Relaxed structures from a DFT study of atomic H adsorbed on Si-terminated tetragonal MoSi2(112) precovered with 9.7 CO per nm²

They can include metastable forms and reference structures, such as a clean host or a free molecule. Learned potentials proposed many of the starting structures, and made any amorphous part.

A slab (C12HMo24O12Si60), relaxed in rev-vdW-DF2 with the first 48 atoms held:
109
Lattice="12.8556 0 0 -3.222 9.6417 0 0 0 25" pbc="T T F"
Si 3.178 3.18 6
Si 9.606 3.18 6
Si -0.039 6.394 6
Si 6.389 6.394 6
Si 3.172 9.608 6
Si 9.6 9.608 6
Si 5.609 2.397 6.673
Si 12.036 2.397 6.673
Si 2.392 5.611 6.673
Si 8.82 5.611 6.673
Si -0.825 8.825 6.673
Si 5.603 8.825 6.673
Mo 1.581 1.583 7.321
Mo 8.009 1.583 7.321
Mo 4.793 4.797 7.321
Mo 11.22 4.797 7.321
Mo 1.576 8.011 7.321
Mo 8.004 8.011 7.321
Si 3.982 0.769 7.968
Si 10.41 0.769 7.968
Si 0.765 3.983 7.968
Si 7.193 3.983 7.968
Si 3.977 7.197 7.968
Si 10.404 7.197 7.968
Si 3.196 3.199 8.641
Si 9.624 3.199 8.641
Si -0.02 6.413 8.641
Si 6.407 6.413 8.641
Si 3.191 9.627 8.641
Si 9.619 9.627 8.641
Mo 5.597 2.385 9.289
Mo 12.024 2.385 9.289
Mo 2.38 5.599 9.289
Mo 8.808 5.599 9.289
Mo -0.836 8.813 9.289
Mo 5.591 8.813 9.289
Si 1.57 1.571 9.937
Si 7.997 1.571 9.937
Si 4.781 4.785 9.937
Si 11.209 4.785 9.937
Si 1.564 7.999 9.937
Si 7.992 7.999 9.937
Si 4 0.787 10.609
Si 10.428 0.787 10.609
Si 0.784 4.001 10.609
Si 7.212 4.001 10.609
Si 3.995 7.215 10.609
Si 10.423 7.215 10.609
Mo 9.61 9.634 11.236
Mo 3.17 3.188 11.338
Mo 9.609 3.166 11.309
Mo -0.043 6.388 11.31
Mo 6.414 6.404 11.298
Mo 3.173 9.614 11.329
Si 8.902 5.537 11.8
Si 5.582 2.398 11.928
Si 12.038 2.398 11.911
Si 2.387 5.585 11.877
Si -0.859 8.807 11.887
Si 5.558 8.837 11.893
Si 8.02 8.213 12.388
Si 4.816 4.837 12.628
Si 8.032 1.59 12.663
Si 11.213 4.841 12.697
Si 1.531 7.982 12.726
Si 1.476 1.531 12.763
Mo 4.016 0.794 13.336
Mo 10.462 0.843 13.302
Mo 7.221 4.013 13.323
Mo 10.322 7.24 13.251
Mo 0.795 4.04 13.371
Mo 4.068 7.249 13.35
Si 9.63 3.282 13.843
Si 7.803 6.378 13.771
Si 6.408 0.012 13.853
Si -0.147 6.447 13.944
Si 3.088 3.181 13.963
Si 9.476 9.491 14.236
Si 6.291 8.236 14.346
Si 2.13 6.025 14.428
Si -1.039 9.03 14.433
Si 5.557 2.56 14.546
Si -0.668 2.3 14.609
Si 5.504 5.788 14.939
C 9.928 0.874 15.245
C 9.896 6.802 15.17
C 3.719 7.86 15.237
C 4.245 3.611 15.313
C 7.637 3.989 15.299
C 3.898 0.764 15.353
C 0.947 3.83 15.372
C 6.605 1.288 15.516
C 10.932 3.505 15.482
C -0.325 7.718 15.706
C -0.044 0.839 15.929
O 4.595 4.768 15.948
H 2.169 5.981 15.917
C 6.329 7.248 16.082
O 9.689 6.646 16.304
O 9.738 0.936 16.391
O 7.837 4.001 16.444
O 3.558 8.052 16.38
O 3.879 0.745 16.517
O 1.055 3.759 16.529
O 10.774 4.06 16.511
O 7.023 1.071 16.599
O -0.199 7.448 16.843
O 0.3 0.841 17.062
O 6.768 7.336 17.179

A slab (C12HMo24O12Si60), relaxed in rev-vdW-DF2 with the first 48 atoms held:
109
Lattice="12.8556 0 0 -3.222 9.6417 0 0 0 25" pbc="T T F"
Si 3.178 3.18 6
Si 9.606 3.18 6
Si -0.039 6.394 6
Si 6.389 6.394 6
Si 3.172 9.608 6
Si 9.6 9.608 6
Si 5.609 2.397 6.673
Si 12.036 2.397 6.673
Si 2.392 5.611 6.673
Si 8.82 5.611 6.673
Si -0.825 8.825 6.673
Si 5.603 8.825 6.673
Mo 1.581 1.583 7.321
Mo 8.009 1.583 7.321
Mo 4.793 4.797 7.321
Mo 11.22 4.797 7.321
Mo 1.576 8.011 7.321
Mo 8.004 8.011 7.321
Si 3.982 0.769 7.968
Si 10.41 0.769 7.968
Si 0.765 3.983 7.968
Si 7.193 3.983 7.968
Si 3.977 7.197 7.968
Si 10.404 7.197 7.968
Si 3.196 3.199 8.641
Si 9.624 3.199 8.641
Si -0.02 6.413 8.641
Si 6.407 6.413 8.641
Si 3.191 9.627 8.641
Si 9.619 9.627 8.641
Mo 5.597 2.385 9.289
Mo 12.024 2.385 9.289
Mo 2.38 5.599 9.289
Mo 8.808 5.599 9.289
Mo -0.836 8.813 9.289
Mo 5.591 8.813 9.289
Si 1.57 1.571 9.937
Si 7.997 1.571 9.937
Si 4.781 4.785 9.937
Si 11.209 4.785 9.937
Si 1.564 7.999 9.937
Si 7.992 7.999 9.937
Si 4 0.787 10.609
Si 10.428 0.787 10.609
Si 0.784 4.001 10.609
Si 7.212 4.001 10.609
Si 3.995 7.215 10.609
Si 10.423 7.215 10.609
Mo 3.207 3.201 11.289
Mo 9.597 3.173 11.328
Mo -0.053 6.431 11.333
Mo 6.405 6.39 11.305
Mo 3.177 9.596 11.301
Mo 9.613 9.627 11.282
Si 8.914 5.527 11.845
Si 2.4 5.587 11.829
Si 5.588 2.392 11.949
Si 5.54 8.831 11.903
Si 12.031 2.385 12.046
Si -0.875 8.837 11.95
Si 7.979 8.159 12.364
Si 4.834 4.804 12.603
Si 1.531 8.026 12.639
Si 1.56 1.604 12.716
Si 7.999 1.57 12.678
Si -1.618 4.845 12.697
Mo 4.015 0.805 13.211
Mo 10.363 0.754 13.226
Mo 0.817 4.073 13.156
Mo 10.349 7.29 13.302
Mo 7.237 3.989 13.353
Mo 4.02 7.198 13.37
Si 7.828 6.364 13.822
Si 3.108 9.603 13.818
Si 9.706 3.135 13.868
Si 9.404 9.545 13.893
Si 3.05 3.154 14.03
Si -0.069 6.364 13.953
Si 2.264 5.685 14.354
Si 6.221 8.223 14.368
Si 5.498 2.426 14.594
Si -0.761 9.169 14.708
Si 5.534 5.707 14.92
H 3.935 0.63 14.968
Si -0.059 2.766 15.035
C 0.563 0.984 15.105
C 10.321 0.815 15.236
C 3.586 7.802 15.23
C 7.665 3.895 15.323
C 9.996 6.962 15.268
C 6.707 1.199 15.432
C 4.25 3.507 15.401
C 10.982 3.51 15.437
C -0.105 7.599 15.581
O 1.622 0.523 15.848
O 4.659 4.696 15.98
C 6.28 7.205 16.084
C 2.235 5.464 16.246
O 10.348 0.837 16.401
O 7.332 0.991 16.42
O 10.707 4.12 16.428
O 9.794 6.878 16.405
O 3.367 7.981 16.367
O 7.848 3.897 16.47
O -0.017 7.237 16.723
C 0.433 2.957 16.945
O 6.683 7.285 17.197
O 2.119 5.391 17.381
O 0.66 2.794 18.045

A slab (C12HMo24O12Si60), relaxed in rev-vdW-DF2 with the first 48 atoms held:
109
Lattice="12.8556 0 0 -3.222 9.6417 0 0 0 25" pbc="T T F"
Si 3.178 3.18 6
Si 9.606 3.18 6
Si -0.039 6.394 6
Si 6.389 6.394 6
Si 3.172 9.608 6
Si 9.6 9.608 6
Si 5.609 2.397 6.673
Si 12.036 2.397 6.673
Si 2.392 5.611 6.673
Si 8.82 5.611 6.673
Si -0.825 8.825 6.673
Si 5.603 8.825 6.673
Mo 1.581 1.583 7.321
Mo 8.009 1.583 7.321
Mo 4.793 4.797 7.321
Mo 11.22 4.797 7.321
Mo 1.576 8.011 7.321
Mo 8.004 8.011 7.321
Si 3.982 0.769 7.968
Si 10.41 0.769 7.968
Si 0.765 3.983 7.968
Si 7.193 3.983 7.968
Si 3.977 7.197 7.968
Si 10.404 7.197 7.968
Si 3.196 3.199 8.641
Si 9.624 3.199 8.641
Si -0.02 6.413 8.641
Si 6.407 6.413 8.641
Si 3.191 9.627 8.641
Si 9.619 9.627 8.641
Mo 5.597 2.385 9.289
Mo 12.024 2.385 9.289
Mo 2.38 5.599 9.289
Mo 8.808 5.599 9.289
Mo -0.836 8.813 9.289
Mo 5.591 8.813 9.289
Si 1.57 1.571 9.937
Si 7.997 1.571 9.937
Si 4.781 4.785 9.937
Si 11.209 4.785 9.937
Si 1.564 7.999 9.937
Si 7.992 7.999 9.937
Si 4 0.787 10.609
Si 10.428 0.787 10.609
Si 0.784 4.001 10.609
Si 7.212 4.001 10.609
Si 3.995 7.215 10.609
Si 10.423 7.215 10.609
Mo 3.197 3.202 11.319
Mo 9.601 3.16 11.307
Mo -0.044 6.386 11.332
Mo 6.417 6.417 11.267
Mo 3.15 9.611 11.338
Mo 9.612 9.633 11.254
Si 8.907 5.528 11.808
Si 5.615 2.388 11.94
Si 12.008 2.386 11.89
Si 2.371 5.62 11.937
Si -0.85 8.805 11.917
Si 5.545 8.819 11.904
Si 4.859 4.848 12.438
Si 8.004 8.206 12.397
Si 1.542 1.497 12.72
Si 8.031 1.577 12.709
Si 11.191 4.806 12.745
Si 1.548 7.987 12.711
Mo 10.399 0.763 13.322
Mo 3.997 7.217 13.347
Mo 10.384 7.264 13.268
Mo 4.031 0.834 13.405
Mo 0.83 3.999 13.361
Mo 7.229 3.994 13.378
Si 3.184 3.166 13.769
Si 7.853 6.379 13.794
Si 9.673 3.202 13.898
Si -0.02 6.355 13.91
Si 3.216 9.633 13.865
Si 9.456 9.485 14.276
Si -0.623 2.208 14.402
Si 6.197 8.084 14.392
Si -0.98 8.981 14.574
Si 5.444 5.551 14.687
Si 5.601 2.518 14.798
Si 2.582 5.5 14.81
C 4.104 4.302 15.121
C 10.135 6.597 15.157
C 3.592 7.758 15.245
C 10.138 0.574 15.32
C 1.024 3.604 15.324
C 7.73 3.962 15.331
C 4.04 0.621 15.415
C 6.767 1.189 15.528
C 11.051 3.19 15.61
C -0.07 7.565 15.561
O 4.672 3.319 16.009
C -2.438 9.576 15.964
H 1.973 5.946 16.088
C 6.2 6.98 16.058
O 10.016 6.289 16.269
O 3.436 7.968 16.386
O 10.145 0.558 16.485
O 7.39 0.974 16.514
O 1.192 3.375 16.458
O 7.95 3.992 16.473
O 4.08 0.531 16.576
O 10.892 3.58 16.703
O 0.138 7.284 16.695
O 0.847 0.2 17.114
O 6.563 6.955 17.18

A slab (C12HMo24O12Si60), relaxed in rev-vdW-DF2 with the first 48 atoms held:
109
Lattice="12.8556 0 0 -3.222 9.6417 0 0 0 25" pbc="T T F"
Si 3.178 3.18 6
Si 9.606 3.18 6
Si -0.039 6.394 6
Si 6.389 6.394 6
Si 3.172 9.608 6
Si 9.6 9.608 6
Si 5.609 2.397 6.673
Si 12.036 2.397 6.673
Si 2.392 5.611 6.673
Si 8.82 5.611 6.673
Si -0.825 8.825 6.673
Si 5.603 8.825 6.673
Mo 1.581 1.583 7.321
Mo 8.009 1.583 7.321
Mo 4.793 4.797 7.321
Mo 11.22 4.797 7.321
Mo 1.576 8.011 7.321
Mo 8.004 8.011 7.321
Si 3.982 0.769 7.968
Si 10.41 0.769 7.968
Si 0.765 3.983 7.968
Si 7.193 3.983 7.968
Si 3.977 7.197 7.968
Si 10.404 7.197 7.968
Si 3.196 3.199 8.641
Si 9.624 3.199 8.641
Si -0.02 6.413 8.641
Si 6.407 6.413 8.641
Si 3.191 9.627 8.641
Si 9.619 9.627 8.641
Mo 5.597 2.385 9.289
Mo 12.024 2.385 9.289
Mo 2.38 5.599 9.289
Mo 8.808 5.599 9.289
Mo -0.836 8.813 9.289
Mo 5.591 8.813 9.289
Si 1.57 1.571 9.937
Si 7.997 1.571 9.937
Si 4.781 4.785 9.937
Si 11.209 4.785 9.937
Si 1.564 7.999 9.937
Si 7.992 7.999 9.937
Si 4 0.787 10.609
Si 10.428 0.787 10.609
Si 0.784 4.001 10.609
Si 7.212 4.001 10.609
Si 3.995 7.215 10.609
Si 10.423 7.215 10.609
Mo 12.835 0.003 11.224
Mo 3.206 3.182 11.308
Mo 9.597 3.164 11.318
Mo -0.05 6.418 11.333
Mo 6.406 6.407 11.312
Mo 3.177 9.608 11.335
Si 8.9 5.533 11.806
Si 2.385 5.576 11.845
Si 5.58 2.392 11.943
Si 12.03 2.388 11.884
Si -0.889 8.799 11.934
Si 5.561 8.827 11.912
Si 8.038 8.238 12.41
Si 1.561 1.62 12.574
Si 4.818 4.822 12.62
Si 8.046 1.581 12.669
Si 11.225 4.835 12.707
Si 1.529 8.014 12.67
Mo 0.777 3.994 13.145
Mo 10.266 7.24 13.238
Mo 3.996 0.8 13.326
Mo 10.478 0.834 13.348
Mo 7.219 4.002 13.337
Mo 4.014 7.209 13.386
Si 7.776 6.38 13.768
Si 9.649 3.273 13.878
Si 3.156 9.61 13.852
Si 2.993 3.211 14.048
Si -0.069 6.409 13.963
Si 2.155 5.729 14.378
Si 6.235 8.23 14.377
Si -1.169 9.131 14.404
Si -0.519 2.385 14.543
Si 5.543 2.531 14.548
Si 9.336 9.353 14.492
Si 5.521 5.76 14.945
C 9.985 6.629 15.13
C 3.884 0.738 15.335
C 9.925 0.895 15.283
C 4.247 3.574 15.342
C 7.662 3.938 15.307
C 3.537 7.752 15.258
C 6.596 1.234 15.492
C 10.991 3.456 15.495
C -0.355 7.744 15.53
H 9.034 9.057 15.942
O 4.629 4.736 15.974
C 6.261 7.251 16.116
C 0.415 1.959 16.151
C 2.002 5.386 16.221
O 9.799 6.385 16.251
O 9.743 0.95 16.429
O 3.3 7.925 16.39
O 3.868 0.704 16.5
O 7.856 3.931 16.454
O 7.018 0.999 16.573
O 10.849 3.912 16.577
O -0.172 7.491 16.678
O 0.957 1.926 17.161
O 6.643 7.345 17.234
O 1.769 5.125 17.311

A slab (C12HMo24O12Si60), relaxed in rev-vdW-DF2 with the first 48 atoms held:
109
Lattice="12.8556 0 0 -3.222 9.6417 0 0 0 25" pbc="T T F"
Si 3.178 3.18 6
Si 9.606 3.18 6
Si -0.039 6.394 6
Si 6.389 6.394 6
Si 3.172 9.608 6
Si 9.6 9.608 6
Si 5.609 2.397 6.673
Si 12.036 2.397 6.673
Si 2.392 5.611 6.673
Si 8.82 5.611 6.673
Si -0.825 8.825 6.673
Si 5.603 8.825 6.673
Mo 1.581 1.583 7.321
Mo 8.009 1.583 7.321
Mo 4.793 4.797 7.321
Mo 11.22 4.797 7.321
Mo 1.576 8.011 7.321
Mo 8.004 8.011 7.321
Si 3.982 0.769 7.968
Si 10.41 0.769 7.968
Si 0.765 3.983 7.968
Si 7.193 3.983 7.968
Si 3.977 7.197 7.968
Si 10.404 7.197 7.968
Si 3.196 3.199 8.641
Si 9.624 3.199 8.641
Si -0.02 6.413 8.641
Si 6.407 6.413 8.641
Si 3.191 9.627 8.641
Si 9.619 9.627 8.641
Mo 5.597 2.385 9.289
Mo 12.024 2.385 9.289
Mo 2.38 5.599 9.289
Mo 8.808 5.599 9.289
Mo -0.836 8.813 9.289
Mo 5.591 8.813 9.289
Si 1.57 1.571 9.937
Si 7.997 1.571 9.937
Si 4.781 4.785 9.937
Si 11.209 4.785 9.937
Si 1.564 7.999 9.937
Si 7.992 7.999 9.937
Si 4 0.787 10.609
Si 10.428 0.787 10.609
Si 0.784 4.001 10.609
Si 7.212 4.001 10.609
Si 3.995 7.215 10.609
Si 10.423 7.215 10.609
Mo 9.611 9.626 11.236
Mo 3.187 3.194 11.318
Mo 9.598 3.166 11.316
Mo -0.026 6.395 11.319
Mo 6.413 6.406 11.291
Mo 3.166 9.616 11.318
Si 8.899 5.54 11.806
Si -0.867 8.833 11.847
Si 5.591 2.371 11.927
Si 12.045 2.385 11.913
Si 2.395 5.607 11.879
Si 5.559 8.845 11.899
Si 8.023 8.212 12.413
Si 4.825 4.857 12.572
Si 8.013 1.564 12.716
Si 11.231 4.832 12.717
Si 1.582 8.02 12.662
Si 1.441 1.486 12.871
Mo 10.456 0.836 13.303
Mo 7.179 4.007 13.348
Mo 10.348 7.216 13.295
Mo 4.04 7.267 13.333
Mo 3.967 0.783 13.353
Mo 0.808 4.003 13.364
Si 3.202 3.3 13.783
Si 9.648 3.279 13.838
Si 7.803 6.363 13.789
Si 6.378 0.087 13.9
Si -0.054 6.435 13.873
Si 9.603 9.499 14.184
Si 6.275 8.163 14.37
Si -0.825 8.766 14.447
Si 2.196 5.94 14.483
Si -0.685 2.271 14.629
Si 5.475 2.717 14.685
Si 5.402 5.654 14.871
C 9.811 0.884 15.209
C 9.88 6.811 15.206
C 3.688 7.923 15.208
C 3.565 1.12 15.302
C 7.766 3.903 15.274
C 1.005 3.733 15.36
C 10.962 3.516 15.492
C 6.394 1.323 15.663
C -0.069 0.806 15.895
C 4.862 4.089 15.993
H 2.309 5.829 15.967
C 6.271 7.127 16.076
C -0.444 8.147 16.149
O 9.505 0.966 16.33
O 9.665 6.685 16.344
O 3.334 1.33 16.429
O 7.976 3.917 16.42
O 3.53 8.069 16.362
O 1.137 3.635 16.514
O 10.813 4.098 16.506
O 6.629 1.029 16.776
O 0.144 0.712 17.059
O 4.454 4.046 17.113
O 6.675 7.152 17.186
O -0.3 7.863 17.256

A slab (C12HMo24O12Si60), relaxed in rev-vdW-DF2 with the first 48 atoms held:
109
Lattice="12.8556 0 0 -3.222 9.6417 0 0 0 25" pbc="T T F"
Si 3.178 3.18 6
Si 9.606 3.18 6
Si -0.039 6.394 6
Si 6.389 6.394 6
Si 3.172 9.608 6
Si 9.6 9.608 6
Si 5.609 2.397 6.673
Si 12.036 2.397 6.673
Si 2.392 5.611 6.673
Si 8.82 5.611 6.673
Si -0.825 8.825 6.673
Si 5.603 8.825 6.673
Mo 1.581 1.583 7.321
Mo 8.009 1.583 7.321
Mo 4.793 4.797 7.321
Mo 11.22 4.797 7.321
Mo 1.576 8.011 7.321
Mo 8.004 8.011 7.321
Si 3.982 0.769 7.968
Si 10.41 0.769 7.968
Si 0.765 3.983 7.968
Si 7.193 3.983 7.968
Si 3.977 7.197 7.968
Si 10.404 7.197 7.968
Si 3.196 3.199 8.641
Si 9.624 3.199 8.641
Si -0.02 6.413 8.641
Si 6.407 6.413 8.641
Si 3.191 9.627 8.641
Si 9.619 9.627 8.641
Mo 5.597 2.385 9.289
Mo 12.024 2.385 9.289
Mo 2.38 5.599 9.289
Mo 8.808 5.599 9.289
Mo -0.836 8.813 9.289
Mo 5.591 8.813 9.289
Si 1.57 1.571 9.937
Si 7.997 1.571 9.937
Si 4.781 4.785 9.937
Si 11.209 4.785 9.937
Si 1.564 7.999 9.937
Si 7.992 7.999 9.937
Si 4 0.787 10.609
Si 10.428 0.787 10.609
Si 0.784 4.001 10.609
Si 7.212 4.001 10.609
Si 3.995 7.215 10.609
Si 10.423 7.215 10.609
Mo 3.19 3.188 11.216
Mo -0.003 0.008 11.309
Mo 9.59 3.182 11.285
Mo -0.065 6.401 11.259
Mo 6.43 6.43 11.3
Mo 3.219 9.604 11.291
Si 8.875 5.543 11.827
Si 5.541 2.407 11.934
Si 12.042 2.406 11.929
Si 2.406 5.541 11.905
Si -0.849 8.805 11.892
Si 5.559 8.841 11.899
Si 8.008 8.231 12.429
Si 11.221 4.84 12.621
Si 1.533 7.944 12.611
Si 8.022 1.604 12.659
Si 1.648 1.709 12.736
Si 4.59 4.696 12.936
Mo 4.043 0.651 13.133
Mo 0.711 4.054 13.16
Mo 10.431 0.894 13.287
Mo 7.186 3.978 13.303
Mo 10.391 7.267 13.283
Mo 4.03 7.297 13.362
Si 6.403 0.052 13.837
Si 9.576 3.34 13.805
Si 7.749 6.359 13.783
Si -3.138 9.607 14.008
Si -0.289 6.205 14.216
Si 6.255 8.337 14.336
Si 5.221 2.504 14.413
Si 2.057 5.946 14.364
C 2.171 0.983 14.49
Si -0.687 8.797 14.48
Si -0.682 2.575 14.642
H 1.382 9.513 14.625
C 4.069 3.93 14.812
Si 5.545 5.913 14.981
Si 2.237 3.456 15.087
C 9.783 1.046 15.182
C 9.89 6.973 15.227
C 7.472 3.88 15.301
C 3.568 7.727 15.27
C 10.855 3.669 15.496
C 6.246 1.355 15.567
O 2.192 1.811 15.592
C -0.266 0.988 15.725
O 4.651 4.777 15.828
C -0.171 7.468 15.853
C 6.309 7.386 16.111
O 9.423 1.149 16.285
C 2.029 4.918 16.306
O 7.656 3.877 16.446
O 9.651 6.907 16.358
O 3.34 7.925 16.398
O 10.585 4.213 16.507
O 6.515 1.116 16.688
O 12.378 0.621 16.837
O 0.009 7.459 17.023
O 6.72 7.54 17.211
O 1.858 5.311 17.399

A slab (C12Mo24O12Si60), relaxed in rev-vdW-DF2 with the first 48 atoms held:
108
Lattice="12.8556 0 0 -3.222 9.6417 0 0 0 25" pbc="T T F"
Si 3.178 3.18 6
Si 9.606 3.18 6
Si -0.039 6.394 6
Si 6.389 6.394 6
Si 3.172 9.608 6
Si 9.6 9.608 6
Si 5.609 2.397 6.673
Si 12.036 2.397 6.673
Si 2.392 5.611 6.673
Si 8.82 5.611 6.673
Si -0.825 8.825 6.673
Si 5.603 8.825 6.673
Mo 1.581 1.583 7.321
Mo 8.009 1.583 7.321
Mo 4.793 4.797 7.321
Mo 11.22 4.797 7.321
Mo 1.576 8.011 7.321
Mo 8.004 8.011 7.321
Si 3.982 0.769 7.968
Si 10.41 0.769 7.968
Si 0.765 3.983 7.968
Si 7.193 3.983 7.968
Si 3.977 7.197 7.968
Si 10.404 7.197 7.968
Si 3.196 3.199 8.641
Si 9.624 3.199 8.641
Si -0.02 6.413 8.641
Si 6.407 6.413 8.641
Si 3.191 9.627 8.641
Si 9.619 9.627 8.641
Mo 5.597 2.385 9.289
Mo 12.024 2.385 9.289
Mo 2.38 5.599 9.289
Mo 8.808 5.599 9.289
Mo -0.836 8.813 9.289
Mo 5.591 8.813 9.289
Si 1.57 1.571 9.937
Si 7.997 1.571 9.937
Si 4.781 4.785 9.937
Si 11.209 4.785 9.937
Si 1.564 7.999 9.937
Si 7.992 7.999 9.937
Si 4 0.787 10.609
Si 10.428 0.787 10.609
Si 0.784 4.001 10.609
Si 7.212 4.001 10.609
Si 3.995 7.215 10.609
Si 10.423 7.215 10.609
Mo 3.196 3.168 11.306
Mo 9.623 3.168 11.306
Mo -0.03 6.395 11.265
Mo 6.397 6.395 11.265
Mo 3.172 9.634 11.309
Mo 9.6 9.634 11.309
Si 5.599 2.432 11.911
Si 12.027 2.432 11.911
Si -0.842 8.809 11.871
Si 5.585 8.809 11.871
Si 2.432 5.588 11.973
Si 8.86 5.588 11.973
Si 1.6 1.555 12.552
Si 8.028 1.555 12.552
Si 1.561 8.009 12.606
Si 7.989 8.009 12.606
Si 4.727 4.778 12.846
Si 11.155 4.778 12.846
Mo 0.835 3.969 13.189
Mo 7.263 3.969 13.189
Mo 4.031 0.825 13.308
Mo 10.459 0.825 13.308
Mo 3.979 7.305 13.276
Mo 10.407 7.305 13.276
Si 0.208 6.29 13.821
Si 6.636 6.29 13.821
Si 2.984 3.093 13.902
Si 9.412 3.093 13.902
Si -3.219 9.632 13.858
Si 3.209 9.632 13.858
Si -0.393 8.537 14.419
Si 6.035 8.537 14.419
Si -0.783 2.611 14.502
Si 5.645 2.611 14.502
C 4.322 3.899 14.847
C 10.75 3.9 14.847
C 2.942 7.263 14.984
C 9.37 7.264 14.984
C 1.169 4.23 15.147
C 7.596 4.23 15.147
C 3.78 0.954 15.305
C 10.207 0.955 15.305
Si -1.466 6.289 15.415
Si 4.962 6.289 15.415
C 0.204 1.279 15.47
C 6.631 1.279 15.47
O 4.361 4.801 15.895
O 10.789 4.801 15.895
O 2.283 7.33 15.961
O 8.711 7.33 15.961
O 1.32 4.343 16.3
O 7.748 4.343 16.299
C -0.757 7.835 16.315
C 5.671 7.835 16.316
O 0.64 1.004 16.541
O 7.067 1.004 16.541
O 3.695 1.1 16.458
O 10.122 1.101 16.458
O -0.571 8.242 17.412
O 5.858 8.241 17.412
